formula  symmetry  case  theory  density of states within about 0.4 eV of the Fermi level [states/eV per atom]
PtNi2Al3  P4/mmm  Cd substituting for Al (14-fold site), 1 in 12  r²SCAN+SOC  0.407
In3SbSe2  I4/mmm  neutral In-on-Sb antisite, 30-atom cell  HSE12s  0.270